Computed values

compound; case; theory; remark; surface energy γ (mean of both faces) [J/m2]; energy with respect to the bulk α phase (corundum structure, space group R-3c) [meV per cation]
a free-standing (010) film of 7 cation layers cut from θ (C2/m) Al2O3; indexed on a 11.8 × 2.9 × 5.6 Å cell, bare; LDA on r²SCAN+rVV10 geometries; not checked against measurements; 2.02; 706.2